MnPS3 [C2/m], ε_biax = -3% in the (001) plane | rev-vdW-DF2 | distance from S to its farthest first-shell neighbor: 2.030 Å | ε_zz (z normal to the (001) plane): 1.290 %